WCu (space group P1̄)
functional: DFT (r2SCAN)
volume: 13.8 Å³/atom

HfCr₉ (space group P4/mmm)
functional: r²SCAN+rVV10
density: 7.83 g/cm³
energy above competing phases: 60 meV/atom
cohesive energy: 3.98 eV/atom
states at Fermi level: 0.21 per eV per atom

SrTi₂H₆ (space group P1̄)
functional: DFT (r2SCAN)
density: 3.28 g/cm³
energy above competing phases: 52 meV/atom
cohesive energy: 3.33 eV/atom
states at Fermi level: 0.19 per eV per atom

CrAl₂H₆ (space group Fm3̄m)
functional: a learned potential, on a structure that the potential relaxed and DFT didn't
volume by a learned potential, on a structure that it relaxed and DFT didn't: 6.43 Å³ per atom
formation energy by a learned potential, on a structure that it relaxed and DFT didn't: 0.022 eV per atom
energy above rivals by a learned potential, on a structure that it relaxed and DFT didn't: 83 meV per atom

Cu₂AgP₂ (space group P2₁/c)
functional: r²SCAN+rVV10
magnetic moment: 0.00 μB/atom

Ba₂C₃ (space group Immm)
functional: the learned potential PET-MAD, at its own relaxed structure and not DFT's
volume in a learned potential, at its own relaxed structure: 23.10 Å³ per atom
formation energy in a learned potential, at its own relaxed structures: -0.171 eV per atom
energy above rivals in a learned potential, at its own relaxed structures: -60 meV per atom

NaCdP (space group P4/nmm)
functional: DFT (r2SCAN)
magnetic moment: 0.00 μB/atom

ordered NiSe₀.₅S₀.₅ (space group R3̄m)
functional: r²SCAN+rVV10
density: 6.38 g/cm³
energy above competing phases: 52 meV/atom
cohesive energy: 4.28 eV/atom
states at Fermi level: 0.13 per eV per atom

MgCdGe (space group F4̄3m)
functional: r²SCAN+rVV10
density: 5.33 g/cm³
cohesive energy: 2.54 eV/atom
states at Fermi level: 0.035 per eV per atom

Sr₃RuSb₃ (space group P3m1)
functional: DFT (r2SCAN)
calculated band gap: 0.00 eV

Ag₂ZnPtS₄ (space group P3m1)
functional: r²SCAN+rVV10
calculated least direct gap: 0.71 eV

WC-type chromium monocarbide
functional: DFT (r2SCAN)
magnetic moment: 0.00 μB/atom